First-principles data

| formula | symmetry | case | theory | remark | result |
|---|---|---|---|---|---|
| Fe₄V₃TaP₄ | Pm | - | DFT (r2SCAN) | - | density of states within about 0.4 eV of the Fermi energy 0.591 states/eV per atom; mixing energy relative to VFeP and TaFeP in the Pnma structure 4.782 meV per atom |
| Al₆CuRu₃ | Amm2 | neutral Al monovacancy (site 3 of 6), vs. pure elements, 30 atoms/cell | hybrid DFT (HSE06) | doubtful: it includes the strain energy of another functional's geometry | E_f 2.59 eV |
| åkermanite-type CoBa₂Ge₂O₇ | - | neutral H at an interstitial site, calculated in a cell of 24 atoms | DFT (r2SCAN) | - | cell spin magnetic moment 5 μB; largest atomic spin magnetic moment 2.532 μB |
| NbTaTi₃ | C2/m | (110) facet, film thickness 12.8 Å | optB88-vdW | - | workfunction 3.77 eV |
| AlGaNP | Cm | substitutional Te impurity at the P site (site 2 of 3), substitution level 1/9 | DFT (LDA) | doubtful: it includes the strain energy of another functional's geometry | energy of substitution 2.09 eV |
| V2W | P-3m1 | (10-10) surface, 3.7 Å film | DFT-PBEsol | - | γ_surf 3.10 J m⁻² |
| Pt₂B | - | (010)-oriented slab, thickness ≈ 8 Å, Ni substituted for the outermost Pt | hybrid DFT (HSE06) | - | density of states within about 0.2 eV of the Fermi energy 0.259 states/eV per atom |
| ordered MgPbS₁.₅Se₀.₅ | Pm | substitutional Cl impurity at the S site (site 3 of 3), substitution level 1/12 | DFT-PBEsol | - | energy of substitution 0.19 eV |
| B1 lead sulfide | - | substitutional Sb impurity at the S site, 6.25% Sb substitution | hybrid DFT (HSE06) | doubtful | cell spin magnetic moment 0.248 μB; largest atomic spin magnetic moment 0.092 μB |
| In₅N₂PAs₂ | Imm2 | - | mBEEF | doubtful: it includes the strain energy of another functional's geometry | E_form -0.05 eV per atom |
| BiLa₃O₃ | C2/m | - | hybrid DFT (HSE06) | - | calculated band gap 1.15 eV |
| SnTlAgF₆ | P312 | neutral Li at an interstitial site, calculated in a cell of 27 atoms | DFT-PBEsol | - | cell spin magnetic moment 1 μB; largest atomic spin magnetic moment 0.082 μB |
| Y3Sc2InN6 | Pmm2 | - | DFT (LDA) | doubtful: it includes the strain energy of another functional's geometry | mixing energy relative to YScN₂ and YInN₂ in the Pmmm structure 13.62 meV per atom |
| AlTaY | P4/nmm | (100) facet, film thickness 10.1 Å | DFT-PBEsol | - | γ_surf 1.72 J m⁻² |
| Al₄NiCo₃ | P4/mmm | substitutional Cu impurity at the Co site (site 2 of 2), substitution level 1/12 | DFT (r2SCAN) | - | density of states within about 0.4 eV of the Fermi energy 0.358 states/eV per atom; DOS spin polarization near EF 10.45 %; largest atomic spin magnetic moment 0.903 μB |
| γ-VH2 | Fm-3m | Mo substituting for V, 1 in 16 | hybrid DFT (HSE06) | - | density of states within about 0.4 eV of the Fermi energy 0.397 states/eV per atom |
| Sr2AgSbO6 | I4/m | - | DFT (r2SCAN) | - | E_form -1.91 eV per atom |
| ordered Mg₀.₈Hg₀.₂Se₀.₂Te₀.₈ | Imm2 | - | DFT (r2SCAN) | - | orientationally averaged effective hole mass (harmonic average) 0.433 m_e; shear modulus (VRH average) 13.91 GPa; Young's modulus (Voigt–Reuss–Hill average) 37.33 GPa; Voigt-Reuss-Hill Poisson ratio ν_VRH 0.342; longitudinal wave speed cL in a polycrystal 3.583 km/s; polycrystalline transverse sound velocity 1.757 km/s |
| Ag₄Au | - | (10-11)-oriented slab, ~10 Å thick ({733} of the parent cubic lattice), outermost Ag replaced by Cu | DFT-PBEsol | - | workfunction 4.60 eV |
| Ag₃NaFr₄S₄ | C2/m | - | DFT (r2SCAN) | - | V/N 35.7 Å³ per atom |
| AlCu₂Ta | P4/mmm | (110) facet, film thickness 8.1 Å | optB88-vdW | - | calculated band gap 0.00 eV |
| CuAg₂Mg | I-4m2 | (100) facet, film thickness 9.8 Å | hybrid DFT (HSE06) | - | calculated band gap 0.00 eV |
| PtRu₂Sc₃ | P4/mmm | - | MACE-MPA-0 (machine-learned potential) | - | V/N 16.9 Å³ per atom |
| NdIrInGa4 | P4/mmm | - | DFT-PBEsol | - | density of states within about 0.4 eV of the Fermi energy 1.003 states/eV per atom; DOS spin polarization near EF 67.69 %; largest atomic spin magnetic moment 2.996 μB |